Simulation summary

| Crystal | Space group | Case | Method | Result |
|---|---|---|---|---|
| Ti<sub>2</sub>MoRu | P4/mmm, #123 | - | HSE03+SOC | density of states within about 0.2 eV of the Fermi level 0.705 states/eV per atom; mean Fermi velocity 5.159 10⁵ m/s |
| ScRh<sub>2</sub>Si<sub>2</sub> | I4/mmm, #139 | - | DFT-r2SCAN | density of states within about 0.2 eV of the Fermi level 0.400 states/eV per atom; Drude plasma energy (mean over directions) 4.382 eV; Drude plasma energy (in the basal plane) 3.766 eV; Drude plasma energy (along c) 5.408 eV; resistivity times mean free path, ρλ (mean over directions) 14.94 10⁻¹⁶ Ω m²; resistivity times mean free path, ρλ (in the basal plane) 18.79 10⁻¹⁶ Ω m² |
| TaV<sub>3</sub>CN<sub>3</sub> | P4mm, #99 | - | DFT-PBEsol | density of states within about 0.2 eV of the Fermi level 0.726 states/eV per atom; shear modulus (Hill average) 166.1 GPa; Young's modulus (Hill average) 426.4 GPa; elastic constant C11 563.6 GPa; elastic constant C12 272.9 GPa; elastic constant C13 187.5 GPa |
| Sc<sub>2</sub>Co<sub>3</sub>Ga | R-3m, #166 | at a pressure of 5 GPa | r2SCAN+SOC | density of states within about 0.2 eV of the Fermi level 1.092 states/eV per atom |
| ZnTlAsSe | R3m, #160 | - | optB86b-vdW | density of states within about 0.2 eV of the Fermi level 0.035 states/eV per atom |
| PdTe<sub>2</sub> | P-3m1, #164 | uniaxial strain ∥ [0001]: -2.25%, transverse dimensions constant | DFT (LDA) | density of states within about 0.2 eV of the Fermi level 0.474 states/eV per atom; mean Fermi velocity 6.925 10⁵ m/s; energy relative to the unstrained cell 3.345 meV/atom; uniaxial stress, positive in tension -2.106 GPa |
| HfTi2AlB | P4/mmm | - | r2SCAN+SOC | density of states within about 0.2 eV of the Fermi level 0.540 states/eV per atom |
| SrAg5 | F-43m | - | DFT-PBEsol | density of states within about 0.2 eV of the Fermi level 0.501 states/eV per atom |